Bi4ZrHf3Y4 (space group C2/m, monoclinic) was studied in HISS, where its mean density of states in a window of roughly ±0.4 eV centred on E_F equals 0.730 states/eV per atom.
Ge2Sn4Se5Te (space group P3m1) (-0.5% biaxial strain in the (11-20) plane) was studied in DFT-r2SCAN, where its theoretical minimum direct energy gap equals 0.367 eV.